Computed values

With PET-OMat-S (machine-learned potential), we obtain for Ca4AsP11 in P1 a G$_{VRH}$ of 19.74 GPa, a polycrystalline Young's modulus (Hill) of 49.31 GPa, a Poisson's ratio (Voigt–Reuss–Hill average) of 0.249, a polycrystalline longitudinal sound velocity of 4.731 km/s, a transverse elastic wave velocity in the polycrystal of 2.735 km/s and a Debye temperature from elastic wave velocities of 319.5 K.
With PET-OMat-S (machine-learned potential), we obtain for Sr2AsCl in R-3m a G$_{VRH}$ of 17.26 GPa, a polycrystalline Young's modulus (Hill) of 42.66 GPa, a single-crystal elastic constant C11 of 58.72 GPa, a single-crystal elastic constant C12 of 18.64 GPa, a single-crystal elastic constant C13 of 13.09 GPa and a single-crystal elastic constant C33 of 40.56 GPa.
Calculations on ZrSeTe in F-43m with PBEsol yield a G$_{VRH}$ of 17.75 GPa, a polycrystalline Young's modulus (Hill) of 45.45 GPa, a single-crystal elastic constant C11 of 53.77 GPa, a single-crystal elastic constant C12 of 24.82 GPa, a single-crystal elastic constant C44 of 20.35 GPa and a Poisson's ratio (Voigt–Reuss–Hill average) of 0.280.
Calculations on Sc8CuRuRh2 in I4/mmm with PET-MAD-S 1.6 (machine-learned potential) yield a G$_{VRH}$ of 34.47 GPa, a polycrystalline Young's modulus (Hill) of 89.96 GPa, a single-crystal elastic constant C11 of 122.2 GPa, a single-crystal elastic constant C12 of 68.18 GPa, a single-crystal elastic constant C13 of 54.73 GPa and a single-crystal elastic constant C33 of 99.97 GPa.
With SevenNet-l3i5 (machine-learned potential), we obtain for tetragonal GaTiZr$_2$ in P4/mmm, No. 123 a G$_{VRH}$ of 14.93 GPa, a polycrystalline Young's modulus (Hill) of 42.80 GPa, a single-crystal elastic constant C11 of 130.1 GPa, a single-crystal elastic constant C12 of 81.42 GPa, a single-crystal elastic constant C13 of 104.3 GPa and a single-crystal elastic constant C33 of 124.5 GPa.
Calculations on trigonal BaH$_2$In$_2$ in P$\bar{3}$m1, No. 164 with PET-OMAD-S (machine-learned potential) yield a G$_{VRH}$ of 26.91 GPa, a polycrystalline Young's modulus (Hill) of 63.43 GPa, a single-crystal elastic constant C11 of 92.78 GPa, a single-crystal elastic constant C12 of 28.55 GPa, a single-crystal elastic constant C13 of 12.39 GPa and a single-crystal elastic constant C33 of 37.99 GPa.
With PET-OMat-S (machine-learned potential), we obtain for tetragonal ScSiZn$_2$ in P4/mmm, No. 123 a G$_{VRH}$ of 50.12 GPa, a polycrystalline Young's modulus (Hill) of 125.3 GPa, a single-crystal elastic constant C11 of 145.0 GPa, a single-crystal elastic constant C12 of 76.08 GPa, a single-crystal elastic constant C13 of 47.79 GPa and a single-crystal elastic constant C33 of 127.4 GPa.
With PBEsol, we obtain for SrH4O2BrCl in Cm a G$_{VRH}$ of 4.39 GPa, a polycrystalline Young's modulus (Hill) of 11.85 GPa, a highest zone-center phonon frequency of the computed cell of 3430 cm-1 and a Poisson's ratio (Voigt–Reuss–Hill average) of 0.350.
With PBEsol, we obtain for cubic AgAu$_4$Sr in F$\bar{4}$3m, No. 216 a G$_{VRH}$ of 34.34 GPa, a polycrystalline Young's modulus (Hill) of 93.25 GPa, a single-crystal elastic constant C11 of 145.4 GPa, a single-crystal elastic constant C12 of 90.93 GPa, a single-crystal elastic constant C44 of 40.12 GPa and a directionally averaged bare plasma frequency of 4.482 eV.
With MACE-MPA-0+D3(BJ) (machine-learned potential), we obtain for K5AuAs2 in R-3m a G$_{VRH}$ of 8.35 GPa, a polycrystalline Young's modulus (Hill) of 22.32 GPa, a single-crystal elastic constant C11 of 40.37 GPa, a single-crystal elastic constant C12 of 20.11 GPa, a single-crystal elastic constant C13 of 7.69 GPa and a single-crystal elastic constant C33 of 52.78 GPa.
Calculations on monoclinic Cd$_3$Hg$_3$S$_4$Se$_2$ in Cm, No. 8 with PET-OMAD-S (machine-learned potential) yield a G$_{VRH}$ of 14.67 GPa, a polycrystalline Young's modulus (Hill) of 40.50 GPa, a highest zone-center phonon frequency of the computed cell of 282.2 cm-1, a Poisson's ratio (Voigt–Reuss–Hill average) of 0.380, a polycrystalline longitudinal sound velocity of 3.417 km/s and a transverse elastic wave velocity in the polycrystal of 1.503 km/s.
Calculations on rhombohedral NaRhTe$_2$ in R$\bar{3}$m, No. 166 with PET-MAD-S 1.6 (machine-learned potential) yield a G$_{VRH}$ of 19.98 GPa, a polycrystalline Young's modulus (Hill) of 51.99 GPa, a single-crystal elastic constant C11 of 97.93 GPa, a single-crystal elastic constant C12 of 36.57 GPa, a single-crystal elastic constant C13 of 26.89 GPa and a single-crystal elastic constant C33 of 46.34 GPa.